Calculated properties

r²SCAN+rVV10 gives cubic Rb₂ZrBr₆ in Fm-3m a volume of 33 Å³ per atom.
DFT-r2SCAN predicts that Ti2Rh5Al in Pbam has a volume of 14 Å³ per atom.
DFT-r2SCAN predicts that SrCu2Ge2 in I4/mmm has a volume of 18 Å³ per atom.